Calculated properties

1. lead zirconate titanate 50/50 (R3m), W incorporated on the Ti sublattice (W_Ti), at the chemical-potential limit giving the lowest formation energy, Δμ(W) = -2.56 eV, Δμ(Ti) = -5.26 eV (elemental references): r²SCAN with HSE06 band edges (remark: not checked against measurements) energy of formation for net charge +2 with the electron chemical potential at the VBM -4.46 eV, energy of formation for net charge +1 with the electron chemical potential at the VBM -1.49 eV, energy of formation for net charge 0 with the electron chemical potential at the VBM 1.71 eV, formation energy for EF in the middle of the band gap -0.58 eV
2. c(4×4)β reconstruction of clean GaAs(001), reaction H2O(g) → OH* + H* (dissociative adsorption) at the two atoms of one dimer (bare As and bare As), middle dimer in its block, cell area 1.28 nm²: r²SCAN+rVV10 (remark: not checked against measurements) adsorption energy before reaction (negative if bound) -0.28 eV, reaction energy relative to the separated reactants 1.22 eV
3. interstitially dissolved C at the Σ3 (112)[1-10] symmetric tilt grain boundary in CsCl-type RuAl, 4.59 solute atoms/nm²: LAK + Landauer transport (remark: the same calculation in r2SCAN missed its lab check on pure metals' clean boundaries) segregation-induced change in GB specific resistance 1.35 fΩ m², RA 2.04 fΩ m², mean electron reflectivity 73.6 %, area-normalised Landauer conductance, G/A 0.3601 ×10¹⁵ S/m²
4. gas-phase dissociation TeH(OEt)⁺ → TeH⁺ + OEt: ωB97M-V//ωB97X-D3(BJ) (remark: not checked against measurements; a structure keeps a stray imaginary mode) ΔE_diss(0 K) 2.78 eV